First-principles data

DFT (LDA) predicts that AlCo₃Fe₂ [P3̄m1] (remark: doubtful: it includes the strain energy of another functional's geometry) has a CoAl–CoFe mixing energy (Pm3̄m endmembers as reference) of -12.63 meV per atom.